* Ca2Mg3In2 (P-1): r²SCAN volume per atom 27.1 A^3/atom
* ordered NbMo0.5W0.5Se4 (Pm, no. 6): GFN1-xTB (tight binding) (remark: doubtful: it relaxed to a cell whose proportions differ from the given one's by over 8%) volume per atom 18.3 A^3/atom
* TaIrZn2 (I-4m2, no. 119): PET-OMat-S (machine-learned potential) volume per atom 15.2 A^3/atom
* Ta2PtAl3 (P63/mmc): r²SCAN volume per atom 15.4 A^3/atom